Simulation summary

clean wz-ZnO(10-10) surface, surface Zn atom (bonded to 3 O, and to Cl of the adsorbate; level with the adsorbate-free surface's top heavy atom) beside reacted SiMe3Cl (split into C3H9Si (on O) and Cl (on Zn)), coverage 0.75 × 10¹⁴ cm⁻² by HSE06 ΔSCF on r2SCAN+rVV10 geometries (remark: its lab check passed, but had no case like this; other products may be lower) => XPS chemical shift of Zn 2p3/2 from the substrate component 0.30 eV